| crystal | space group | theory | wavenumber of the lowest-lying optical phonon at the Brillouin zone centre (negative if imaginary) [cm-1] |
|---|---|---|---|
| In3AlPAs3 | P3m1, #156 | PET-MAD-S 1.6 (machine-learned potential) | 41.32 |
| InGa3As2Sb2 | P3m1, #156 | PET-MAD-S 1.6 (machine-learned potential) | 33.96 |